{"compound": "Se-for-anion substituted P42/nmc Hf0.5Zr0.5O2, 3.12% of the anion sites", "system": "zero stress, one Hf16Zr16O62Se2 special quasirandom structure (SQS)", "method": "r2SCAN meta-GGA", "remark": "the same calculation in r2SCAN+rVV10 missed its lab check; the tetragonal cell is distorted, and is tetragonal only on average", "energy relative to the polar Pca21 phase [meV per formula unit]": 22.6}